Within DFT-PBEsol, Ga<sub>7</sub>AlSb<sub>8</sub> (space group Pmm2) ((001)-plane biaxial strain: -2.4%) is found to have an a of 4.230 Å, a lattice parameter b of 8.462 Å, a unit-cell edge length c of 12.46 Å, a calculated density of 5.543 g/cm^3, an average distance from each atom to its closest neighbor of 2.625 Å and a smallest first-neighbour distance of antimony of 2.622 Å.